Computed values

Within r2SCAN+rVV10 with HSE06 band edges, the La<sub>2</sub>O<sub>2</sub>Se (0001)/BaZrO<sub>3</sub> (100) interface is found to have a valence-band edge of La<sub>2</sub>O<sub>2</sub>Se above that of BaZrO<sub>3</sub> of 1.62 eV and a conduction-band edge of La<sub>2</sub>O<sub>2</sub>Se above that of BaZrO<sub>3</sub> of 0.20 eV.
the cubic ZnS (110)/ZnSiAs<sub>2</sub> (110) interface was studied in HSE (remark: not checked against measurements), where its valence-band edge of ZnS above that of ZnSiAs<sub>2</sub> equals -1.57 eV and its conduction-band edge of ZnS above that of ZnSiAs<sub>2</sub> equals 0.14 eV.
the InGaSb<sub>2</sub> (100) [zincblende (110)]/TiNb<sub>3</sub>O<sub>6</sub> (10-11) interface was studied in r2SCAN+rVV10 with HSE06 band edges, where its valence-band edge of InGaSb<sub>2</sub> above that of TiNb<sub>3</sub>O<sub>6</sub> equals 0.54 eV and its conduction-band edge of InGaSb<sub>2</sub> above that of TiNb<sub>3</sub>O<sub>6</sub> equals -0.69 eV.
the ZrOS (110)/Ca<sub>3</sub>WO<sub>6</sub> (10-1) interface was studied in r2SCAN+rVV10 with HSE06 band edges, where its valence-band edge of ZrOS above that of Ca<sub>3</sub>WO<sub>6</sub> equals 1.95 eV and its conduction-band edge of ZrOS above that of Ca<sub>3</sub>WO<sub>6</sub> equals 0.81 eV.